Calculated properties

Pd2NiSn4 [R-3m, rhombohedral]; DFT-r2SCAN; ΔE_f: -0.32 eV atom⁻¹